{"compound": "H2 on the (111) surface of iridium precovered with 6.8 iodine atoms per nm²", "system": "in-plane cell area 1.03 nm²", "method": "rev-vdW-DF2", "remark": "an adsorbed state may be short-lived", "internal H-H bond length of the adsorbate [Å]": 0.75}